Computed values

1. wurtzite GaN (P6_3mc, No. 186), point defect Ga_{N}, charge +3, spin 1/2, about Cs symmetry, nucleus: Ga with 4 N at 1.92 to 1.96 Å, 4.63 Å from the atom with the most spin, mean of 2 alike: HSE06 (remark: this charge is never the stable one; the isotropic part lacks core polarization) isotropic ⁶⁹Ga hyperfine coupling a 22.0 MHz, axial ⁶⁹Ga hyperfine coupling b (A∥ = a + 2b) 3.99 MHz
2. InGaZnO4 (indium gallium zinc oxide) (P2/m, No. 10), F_{i}–F_{i} center, Ga and Zn ordered in rows, charge -1, spin 1/2, about Cs symmetry, nucleus: Ga with 1 F at 1.89 Å and 5 O at 1.91 to 2.11 Å, 1.91 Å from the atom with the most spin, mean of 2 alike: DD-PBE0 on HSE06 geometries (remark: this charge is never the stable one; the isotropic part lacks core polarization) isotropic ⁶⁹Ga hyperfine coupling a -70.1 MHz, axial ⁶⁹Ga hyperfine coupling b (A∥ = a + 2b) -0.29 MHz
3. monoclinic Ga2O3, point defect V_{Ga}, charge 0, spin 1/2, on the Ga site with 4 O at a mean 1.84 Å, about C1 symmetry, nucleus: Ga with 6 O at 1.92 to 2.20 Å, 2.2 Å from the atom with the most spin: PBEsol on HSE06 geometries (remark: this charge is never the stable one; the isotropic part lacks core polarization) isotropic ⁶⁹Ga hyperfine coupling a -15.8 MHz, axial ⁶⁹Ga hyperfine coupling b (A∥ = a + 2b) 0.66 MHz
4. zinc-blende GaP (F-43m, No. 216), V_{P}–V_{Ga} center, charge -3, spin 1/2, about Cs symmetry, nucleus: Ga with 4 P at 2.35 to 2.37 Å, 3.95 Å from the atom with the most spin, mean of 2 alike: PBEsol on HSE06 geometries (remark: the isotropic part lacks core polarization) isotropic ⁶⁹Ga hyperfine coupling a 160 MHz, axial ⁶⁹Ga hyperfine coupling b (A∥ = a + 2b) 4.94 MHz
5. zinc-blende GaAs (F-43m), interstitial C, charge +1, spin 1/2, about C2v symmetry, nucleus: Ga with 1 C at 1.90 Å and 2 As at 2.36 Å, 1.9 Å from the atom with the most spin: PBEsol on HSE06 geometries (remark: the isotropic part lacks core polarization) isotropic ⁶⁹Ga hyperfine coupling a -83.2 MHz, axial ⁶⁹Ga hyperfine coupling b (A∥ = a + 2b) -0.60 MHz
6. alpha-quartz O2Si, Ga_{Si}–C_{Si} center, charge 0, spin 1/2, about C1 symmetry, nucleus: Ga with 4 O at 1.77 to 1.95 Å, part of the defect, 3.55 Å from the atom with the most spin: r²SCAN on HSE06 geometries (remark: the isotropic part lacks core polarization; in a test radical the isotropic part was over 25% off the all-electron value) isotropic ⁶⁹Ga hyperfine coupling a 0.19 MHz, axial ⁶⁹Ga hyperfine coupling b (A∥ = a + 2b) 0.39 MHz